{"compound": "rhombohedral lithium hexafluoroarsenate", "space_group": "R-3, #148", "system": "(0001) in-plane biaxial strain of +1.6%, no out-of-plane cell relaxation", "method": "DFT (r2SCAN)", "mean distance to the nearest neighbour [Å]": 1.778, "shortest distance from As to its first shell of neighbours [Å]": 1.744, "longest distance from As to its first shell of neighbours [Å]": 1.744}
{"compound": "cubic Cs2CuScI6", "space_group": "Fm-3m, #225", "system": "at the lattice parameters of Cs2CuAlI6", "method": "DFT (PBE)", "mean distance to the nearest neighbour [Å]": 3.110, "mean distance from the Sc site to its 6 nearest neighbours [Å]": 2.895}
{"compound": "Al6Se5S", "system": "2D sheet, in-plane strain: +2%, biaxial", "method": "DFT (PBEsol)", "mean distance to the nearest neighbour [Å]": 2.427, "height between the outermost atoms [Å]": 4.906, "shortest distance from S to its first shell of neighbours [Å]": 2.347, "longest distance from S to its first shell of neighbours [Å]": 2.347}
{"compound": "cubic PtFe", "space_group": "Pm-3m, #221", "system": "at the lattice parameters of NiFe", "method": "DFT-LDA", "mean distance to the nearest neighbour [Å]": 2.397, "mean distance from the Pt site to its 8 nearest neighbours [Å]": 2.397}
{"compound": "CuPt-ordered In0.5Ga0.5P", "space_group": "R3m, #160", "system": "at the lattice parameters of InAlP2", "method": "DFT (PBEsol)", "mean distance to the nearest neighbour [Å]": 2.405, "mean distance from the Ga site to its 4 nearest neighbours [Å]": 2.406}
{"compound": "hexagonal TiMoSe4", "space_group": "P-6m2, #187", "system": "at the lattice parameters of WMoSe4", "method": "rev-vdW-DF2", "mean distance to the nearest neighbour [Å]": 2.536, "mean distance from the Ti site to its 6 nearest neighbours [Å]": 2.533}
{"compound": "trigonal Fe2Co7Ni", "space_group": "P3m1, #156", "system": "(0001) in-plane biaxial strain of +4.5%, no out-of-plane cell relaxation", "method": "DFT (PBE)", "mean distance to the nearest neighbour [Å]": 2.512, "shortest distance from Ni to its first shell of neighbours [Å]": 2.530, "longest distance from Ni to its first shell of neighbours [Å]": 2.603}
{"compound": "tetragonal Pb2HgSn2Te5", "space_group": "P4mm, #99", "system": "(001) in-plane biaxial strain of +2%, no out-of-plane cell relaxation", "method": "DFT (r2SCAN)", "mean distance to the nearest neighbour [Å]": 3.112, "shortest distance from Hg to its first shell of neighbours [Å]": 2.917, "longest distance from Hg to its first shell of neighbours [Å]": 3.226}